Calculated properties

otherwise clean Si(001)-2×1, reaction H* + H* → H2(g) (recombinative desorption) at the two atoms of one dimer (Si-H and Ge-H), 2.36 nm² cell; rev-vdW-DF2//r2SCAN+rVV10 (remark: r2SCAN+rVV10 missed its lab check on barriers; a higher saddle may lie on the way; other bonds change too; the surface rearranged as it relaxed); activation energy barrier (Ea) 1.83 eV; backward barrier from the adsorbed products 0.57 eV
clean tungsten (110) surface, reaction WCl5 → WCl5* (between the inhibitors) at a full inhibitor layer of bis(dimethylamino)dimethylsilane (bound by SiMe2(NMe2)2 → SiC4H12N* + C2H6N*; 1.3 per nm²), cell footprint 1.48 nm²; rev-vdW-DF2//r2SCAN+rVV10 (remark: not checked against measurements; the adsorbed precursor is ionized, so this holds only at about one per cell; the top may be a constrained point on the way into the layer); energy barrier with respect to the adsorbed state 0.34 eV
W native oxide, modeled as a-WO3 with 4.1 OH/nm², reaction O-H* + HfCp2Cl2 → O-Hf(C5H5)2Cl* + HCl (HfCp2Cl2 = dichlorobis(cyclopentadienyl)hafnium), cell footprint 1.46 nm²; r2SCAN+rVV10 (remark: this method missed its lab check on barriers; a lower path may exist; a structure isn't fully relaxed; one patch of a glass that a learned potential made); energy barrier with respect to the adsorbed state 0.65 eV; apparent activation energy relative to the separated reactants -0.36 eV
clean ruthenium (0001) surface, reaction Si(OH)(OtBu)3 → Si(OtBu)3* + OH* (Si(OH)(OtBu)3 = tris(tert-butoxy)(hydroxy)silane), cell footprint 1.01 nm²; RPBE//r2SCAN+rVV10 (remark: r2SCAN+rVV10 missed its lab check on barriers; a lower path may exist; crowded by its periodic images); energy barrier with respect to the adsorbed state 1.91 eV; apparent activation energy relative to the separated reactants 2.56 eV
Ge(100)-(2×1), with one H on each dimer atom, reaction PH3 → PH2* + H*, 1.28 nm² cell; rev-vdW-DF2//r2SCAN+rVV10 (remark: r2SCAN+rVV10 missed its lab check on barriers); energy barrier with respect to the adsorbed state 1.21 eV; apparent activation energy relative to the separated reactants 1.00 eV
amorphous SiO2 with 4.1 OH per 100 Å² of surface, reaction MeSO3H → O3SMe* + H* (by O-H scission, opening one of the surface's Si-O bonds; MeSO3H = methanesulfonic acid), cell footprint 1.45 nm²; ωB97M-V//r2SCAN+rVV10 (remark: r2SCAN+rVV10 missed its lab check on barriers; a lower path may exist; one patch of a glass that a learned potential made; the slab has a lower form); energy barrier with respect to the adsorbed state 1.29 eV; apparent activation energy relative to the separated reactants 0.04 eV
Cu2O(100) with bridging OH at an areal density of 5.6/nm², standing in for copper's native oxide, reaction CoCp2 → C10H9Co* + H* (by C-H scission; CoCp2 = bis(cyclopentadienyl)cobalt), cell footprint 1.43 nm²; optB88-vdW//r2SCAN+rVV10 (remark: r2SCAN+rVV10 missed its lab check on barriers; a higher saddle may lie on the way); energy barrier with respect to the adsorbed state 1.32 eV; apparent activation energy relative to the separated reactants 0.51 eV
amorphous TiO2 with 4.1 OH per 100 Å² of surface, reaction C3H9OSi* + H2 → C3H10OSi + H* at a full inhibitor layer of (dimethylamino)trimethylsilane (bound by SiMe3(NMe2) + H* → SiC3H9* + C2H7N; 3.4 per nm²), cell footprint 1.46 nm²; ωB97M-V//r2SCAN+rVV10 (remark: r2SCAN+rVV10 missed its lab check on layers' densities and losses; one patch of a glass that a learned potential made); energy barrier with respect to the adsorbed state 1.82 eV; apparent activation energy relative to the separated reactants 1.69 eV; ΔE, separated reactants → adsorbed products 1.49 eV; reaction energy including product desorption, relative to the separated reactants 2.05 eV; energy of desorption of the volatile product 0.56 eV
β-Si3N4(0001) with 6.0 NH2 and 6.0 NH per nm², reaction N-H* + N-SiH2(NHtBu)* → (N)2SiH2* + tBuNH2 (later ligand exchange; following N-H* + SiH2(NHtBu)2 → N-SiH2(NHtBu)* + tBuNH2; the grafted Si is bonded to one NH of the surface), 1.50 nm² cell; rev-vdW-DF2//r2SCAN+rVV10 (remark: r2SCAN+rVV10 missed its lab check on barriers); activation energy barrier (Ea) 1.99 eV; backward barrier from the adsorbed products 1.63 eV
otherwise hydrogen-covered silicon (001)-(2×1) surface, reaction SiHCl3(g) → SiCl3* + H* (dissociative adsorption) at the two atoms of one dimer (bare Si and bare Si), cell cross-section 2.36 nm² parallel to the surface; HSE06-D3(BJ)//r2SCAN+rVV10 (remark: r2SCAN+rVV10 missed its lab check on barriers); activation energy with respect to the adsorbed reactant 0.29 eV; TS energy vs. separated reactants -0.23 eV; backward reaction barrier 2.52 eV; energetic span of the reaction path (largest rise from any state to a later one) 0.29 eV
otherwise hydrogen-covered silicon (001)-(2×1) surface, reaction Ge2H6(g) → GeH3* + GeH3* (dissociative adsorption; GeH3 goes to the Si atom and GeH3 to the Sb atom) at the two atoms of one dimer (bare Si and bare Sb), cell cross-section 2.36 nm² parallel to the surface; rev-vdW-DF2//r2SCAN+rVV10 (remark: r2SCAN+rVV10 missed its lab check on barriers; a lower path may exist; other bonds change too; the surface rearranged as it relaxed); Ea (relative to the path's starting point) 0.49 eV; TS energy vs. separated reactants 0.16 eV; backward reaction barrier 0.62 eV; energetic span of the reaction path (largest rise from any state to a later one) 0.49 eV
clean Si–Co–Si-terminated CoSi2(111), etch step HF(g) → F (on 1 Si) + H (on 1 Co and 1 Si) (HF breaking its H-F bond), simulation cell with a 1.10 nm² cross-section parallel to the surface; r2SCAN+rVV10 (remark: not checked against measurements); reaction barrier with respect to the adsorbed reactant 0.24 eV; ETS relative to the separated reactants 0.01 eV; backward reaction barrier 1.91 eV
4H-SiC(0001) with 1 ML of H (one atop each surface Si), reaction Si-H* + SiMe3(NMe2) → Si-NMe2* + SiHMe3 (SiMe3(NMe2) = (dimethylamino)trimethylsilane), cell footprint 0.98 nm²; r2SCAN+rVV10 (remark: this method missed its lab check on barriers; on the hexagonally stacked one of this polytype's two terraces); energy barrier with respect to the adsorbed state 3.38 eV; apparent activation energy relative to the separated reactants 2.97 eV
hydroxylated rutile SnO2(110) with 4.7 terminal OH and 4.7 bridging OH per nm², reaction (O)2Sn(NMe2)2* + H2O → (O)2Sn(NMe2)(OH)* + HNMe2 (co-reactant's ligand exchange; following O-H* + Sn(NMe2)4 → O-Sn(NMe2)3* + HNMe2 and then O-H* + O-Sn(NMe2)3* → (O)2Sn(NMe2)2* + HNMe2; the grafted Sn is bonded to two O of the surface), cell cross-section 1.29 nm² parallel to the surface; RPBE//r2SCAN+rVV10 (remark: r2SCAN+rVV10 missed its lab check on barriers; a lower path may exist; sensitive to the slab's thickness; the starting fragment isn't quite the equation's); activation energy with respect to the adsorbed reactant 0.53 eV; TS energy vs. separated reactants 0.31 eV; backward barrier from the adsorbed products 0.76 eV; energetic span δE, max(Ej − Ei) with state j after state i, desorption included 0.53 eV
CuCl(110), ligand transfer Cl* + CF3COOH → CF3COO* + HCl, which hands CF3COO to a top Cu atom (originally bonded to 3 Cl), simulation cell with a 1.60 nm² cross-section parallel to the surface; ωB97M-V//r2SCAN+rVV10 (remark: r2SCAN+rVV10 missed its lab check on barriers; no saddle was found; the ligand ends on another atom; the whole slab distorted, so it may not be the real surface); reaction barrier with respect to the adsorbed reactant 1.50 eV
hydroxylated α-Al2O3 substrate, (0001) face, bridging OH site density 15.3 nm⁻², reaction Ru(dmbd)(CO)3 → Ru(dmbd)(CO)2* + CO (neutral ligand's displacement; dmbd = 2,3-dimethylbutadiene), cell cross-section 1.37 nm² parallel to the surface; HSE06-D3(BJ)//r2SCAN+rVV10 (remark: not checked against measurements); activation energy with respect to the adsorbed reactant 1.72 eV; TS energy vs. separated reactants 1.00 eV; backward barrier from the adsorbed products 0.74 eV; energetic span δE, max(Ej − Ei) with state j after state i, desorption included 1.72 eV
bare TiN(100), reaction Zr(NMe2)4 → C8H23N4Zr* + H* (by C-H scission, on the surface's metal atoms; Zr(NMe2)4 = tetrakis(dimethylamido)zirconium) at a full inhibitor layer of aniline (bound by aniline → C6H6N* + ½ H2; 4.5 per nm²), 1.78 nm² cell; optB88-vdW//r2SCAN+rVV10 (remark: not checked against measurements; a higher saddle may lie on the way; an unconfirmed saddle; its electronic state is in doubt); energy barrier with respect to the adsorbed state 3.02 eV
otherwise H-covered Si(001)-2×1, with one As atom just under the site, reaction Cl* + H* → HCl(g) (recombinative desorption) at the two atoms of one dimer (Si-Cl and Si-H), 2.36 nm² cell; RPBE//r2SCAN+rVV10 (remark: r2SCAN+rVV10 missed its lab check on barriers); activation energy barrier (Ea) 1.93 eV; backward barrier from the adsorbed products 0.24 eV
clean (001)-oriented Si0.75Ge0.25 surface with a 2×1 surface unit cell, reaction SiH2Cl2(g) → SiHCl2* + H* (dissociative adsorption) at the two atoms of one dimer (bare Si and bare Si), cell cross-section 2.41 nm² parallel to the surface; rev-vdW-DF2//r2SCAN+rVV10 (remark: r2SCAN+rVV10 missed its lab check on barriers; one random arrangement of the alloy); activation energy with respect to the adsorbed reactant 0.29 eV; TS energy vs. separated reactants -0.15 eV; backward reaction barrier 1.98 eV; energetic span of the reaction path (largest rise from any state to a later one) 0.29 eV
amorphous HfO2 with 6.7 OH per 100 Å² of surface, reaction C6H11* + H2 → C6H12 + H* at a full inhibitor layer of 3-hexyne (bound by hexyne + H* → C6H11*; 2.5 per nm²), cell footprint 1.19 nm²; optB88-vdW//r2SCAN+rVV10 (remark: r2SCAN+rVV10 missed its lab check on layers' densities and losses; a higher saddle may lie on the way; one patch of a glass that a learned potential made); energy barrier with respect to the adsorbed state 3.05 eV; apparent activation energy relative to the separated reactants 2.94 eV
otherwise hydrogen-covered germanium (001)-(2×1) surface, reaction Si2H6(g) → Si2H5* + H* (dissociative adsorption; Si2H5 goes to the Ge atom and H to the Sn atom) at the two atoms of one dimer (bare Ge and bare Sn), cell cross-section 2.56 nm² parallel to the surface; RPBE//r2SCAN+rVV10 (remark: r2SCAN+rVV10 missed its lab check on barriers; a lower path may exist); activation energy with respect to the adsorbed reactant 0.95 eV; TS energy vs. separated reactants 1.18 eV; backward reaction barrier 1.67 eV; energetic span of the reaction path (largest rise from any state to a later one) 1.18 eV
hydroxylated bixbyite In2O3(111) with 3.4×10¹⁴ cm⁻² bridging OH groups, reaction O-H* + Hf(NMe2)4 → O-Hf(NMe2)3* + HNMe2 (first ligand exchange), cell cross-section 1.78 nm² parallel to the surface; r2SCAN+rVV10 (remark: this method missed its lab check on barriers; a barrierless path may exist; a lower path may exist); activation energy with respect to the adsorbed reactant 0.16 eV; TS energy vs. separated reactants -2.07 eV; backward barrier from the adsorbed products 0.14 eV; energetic span δE, max(Ej − Ei) with state j after state i, desorption included 0.34 eV
amorphous Ta2O5 with 4.7 OH per 100 Å² of surface, reaction OH* + Hacac → acac* + H2O (Hacac = acetylacetone (enol)), cell footprint 1.27 nm²; HSE06-D3(BJ)//r2SCAN+rVV10 (remark: r2SCAN+rVV10 missed its lab check on barriers; one patch of a glass that a learned potential made; the slab has a lower form); energy barrier with respect to the adsorbed state 0.44 eV; apparent activation energy relative to the separated reactants -1.02 eV
non-crystalline InGaZnO4, reaction In-O + H2O → In-OH + H-O of one molecule with one In-O bond, one representative bond of length 2.19 Å between the attacked In (bound to 6 O) and the departing O (bound to 4 In, at 108°, 112° and 139° to the bond); rev-vdW-DF2 on r2SCAN+rVV10 geometries (remark: barely checked against measurements; a learned potential made the glass; other bonds change too; probably about 0.2 eV too low, to judge by coupled cluster on molecules; the search is unsure in glasses with a metal; includes the molecule's move from another atom, where it may react more easily; the attacked bond doesn't fully break); activation energy Ea from the lowest-energy pre-reaction state at the bond 1.03 eV
otherwise uncovered Si(001)-2×1 surface, one Sn atom buried just below the reacting site, reaction H* + H* → H2(g) (recombinative desorption) at neighbouring atoms of two dimers in one row (Si-H and Si-H), cell cross-section 2.36 nm² parallel to the surface; rev-vdW-DF2//r2SCAN+rVV10 (remark: r2SCAN+rVV10 missed its lab check on barriers); activation energy barrier (Ea) 1.60 eV; backward barrier from the adsorbed products 0.30 eV
fluorine-terminated m-ZrO2(-111) with a F surface density of 18.0 nm⁻², ligand transfer F* + Sn(acac)2 → acac* + SnF(acac), which hands acac to a top Zr atom (originally bonded to 5 F and 3 O), simulation cell with a 1.33 nm² cross-section parallel to the surface; r2SCAN+rVV10 (remark: this method missed its lab check on barriers; a lower path may exist; the saddle covers only part of the step; the starting site has a lower form; the surface is metastable, as it has a lower form); reaction barrier with respect to the adsorbed reactant 0.16 eV; ETS relative to the separated reactants -0.62 eV; backward barrier from the adsorbed product state 1.22 eV; highest overall barrier between any state and a later state, with the desorption step counted 1.16 eV
amorphous Si2N2O with 1.7 NH2, 3.4 OH and 3.4 NH per nm², reaction N-H* + PH3 → N-PH2* + H2, 1.18 nm² cell; optB88-vdW//r2SCAN+rVV10 (remark: r2SCAN+rVV10 missed its lab check on barriers; its edge-sharing tetrahedra may be unusually reactive; one patch of a glass that a learned potential made; the slab has a lower form); energy barrier with respect to the adsorbed state 2.27 eV; apparent activation energy relative to the separated reactants 1.88 eV
adsorbate-free GaN(10-10), etch step HCl(g) → Cl (on 1 Ga) + H (on 1 N) (HCl splitting its H-Cl bond, starting over Ga and N), computational cell spanning 0.99 nm² in the surface plane; r2SCAN+rVV10 (remark: not checked against measurements; no saddle was found); ΔE‡ relative to the initial state of the path 0.00 eV